Within r²SCAN, Sc3AlSi2 (Immm) is found to have a bandwidth of hyperbolic dispersion of 0.00 eV, a chroma C* of 5, a lightness L* of 72, an a* (CIE 1976 L*a*b*) of 5, a CIELAB b* of 0.0 and a minimum plasma energy over polarizations of 2.15 eV.

MnIn$_{2}$F$_{6}$ (Imma, orthorhombic) was studied in HSE06+D3, where its calculated minimum direct energy gap equals 3.59 eV, its calculated band gap including spin-orbit coupling equals 3.54 eV, its density equals 4.06 g/cc and its E$_{hull}$ (compound itself excluded from the hull) equals 39 meV per atom.

Ca$_{3}$VO$_{6}$ (Cmc2$_{1}$, orthorhombic) was studied in harmonic phonons (r2SCAN, with PBEsol+U's Born charges), where its r2SCAN-calculated lowest optical vibrational frequency at Γ (minus sign for imaginary modes) equals 103 cm-1, its highest Γ-point phonon frequency without LO-TO splitting (r2SCAN) equals 866 cm-1, its DFT (r2SCAN) frequency of the lowest-lying period-doubling lattice mode (imaginary taken as negative) equals 36 cm-1 and its maximum phonon energy ħω_max (r²SCAN) equals 884 cm-1.

Within PBEsol, TcSi (P2$_{1}$3, cubic) is found to have an ω$_{log}$ of 22.3 meV, a clean-limit London penetration depth of 76 nm, a coherence length ξ of the defect-free superconductor of 182 nm, a relative spread of the superconducting gap Δ$_{k}$ across the Fermi surface of 31 % and a λ⟨ω²⟩ of 330 meV².

Within HSE06, Ba$_{2}$(O$_{2}$)F$_{2}$ (C2/m, monoclinic) is found to have a calculated minimum direct energy gap of 5.03 eV.

Na4PbSi2Se6 (C2) was studied in r2SCAN+rVV10, where its static ε$_{r}$ equals 12.4.

Within r²SCAN, L12 ScIn$_{3}$ is found to have an E$_{f}$ of -0.40 eV/atom.

Within r²SCAN, the (105) facet of ThAgSn$_{2}$ (I4/mmm, tetragonal) is found to have a workfunction of 3.96 eV.

chalcopyrite magnesium germanium diarsenide was studied in r²SCAN, where its r2SCAN electronic dielectric constant equals 9.93.

Within r²SCAN, NbCuSi2 (P4/nmm) is found to have a mean atomic volume of 14.0 Å^3/atom.

Within strained cells' stresses (r2SCAN), stannite CZGS (temperature: 300, bands: hse06, carriers: electrons, doping: 19) is found to have a longitudinal elastic constant supplied to AMSET of 133 GPa.

Within r2SCAN+U with independent particles and HSE06's gap, at 589 nm, AgCu$_{6}$VMo$_{5}$O$_{24}$ (P1, triclinic) (gap: HSE06, wavelength: 589, thickness: 30) is found to have a refractive index n at 589 nm (below the direct band gap) of 2.26 and a Δn at 589 nm (for hν < direct E$_{g}$) of 0.158.